Simulation summary

crystal; symmetry; system; method; result
tetragonal Sn3Mg5Cs2; I4/mmm, #139; -; PET-OMAD-S (machine-learned potential); "GH 12.79 GPa; E_VRH 31.77 GPa; elastic modulus C11 47.34 GPa; elastic modulus C12 1.79 GPa; elastic modulus C13 15.47 GPa; elastic modulus C33 25.97 GPa"
orthorhombic Ga3InAs3Sb; Pmm2, #25; -; PET-OMat-S (machine-learned potential); "GH 29.89 GPa; E_VRH 75.07 GPa; VRH Poisson's ratio 0.256; empirically predicted hardness HV 4.513 GPa; vL (polycrystal) 4.179 km s⁻¹; polycrystalline transverse sound velocity 2.393 km s⁻¹"
trigonal Mg3SSeTe; P3m1, #156; -; PET-OMat-S (machine-learned potential); "GH 14.64 GPa; E_VRH 39.36 GPa; elastic modulus C11 62.73 GPa; elastic modulus C12 33.16 GPa; elastic modulus C13 28.84 GPa; elastic modulus C33 71.55 GPa"
Co2Au2In3Al3; Pm; -; MACE-MPA-0 (machine-learned potential); "GH 39.62 GPa; E_VRH 105.3 GPa"
SiGe; Cm; -; Tersoff (force field); "GH 55.89 GPa; E_VRH 137.9 GPa; VRH Poisson's ratio 0.234; empirically predicted hardness HV 8.440 GPa; vL (polycrystal) 6.397 km s⁻¹; polycrystalline transverse sound velocity 3.771 km s⁻¹"
cubic TlAgLi2; Fm-3m, #225; constrained to the Li2AgSn lattice; PET-OMat-S (machine-learned potential); "GH 15.64 GPa; E_VRH 41.71 GPa; elastic modulus C11 49.01 GPa; elastic modulus C12 38.18 GPa; elastic modulus C44 30.68 GPa; VRH Poisson's ratio 0.334"
SnGe2Si2; R3m; -; GFN1-xTB (tight binding); "GH 27.05 GPa; E_VRH 71.67 GPa; elastic modulus C11 105.5 GPa; elastic modulus C12 51.81 GPa; elastic modulus C13 43.66 GPa; elastic modulus C33 124.1 GPa"
zinc-blende CdO; -; -; AM05; "GH 17.45 GPa; E_VRH 49.46 GPa; ΔE relative to the B1 phase 38.45 meV/atom; VRH Poisson's ratio 0.418; vL (polycrystal) 4.361 km s⁻¹; polycrystalline transverse sound velocity 1.640 km s⁻¹"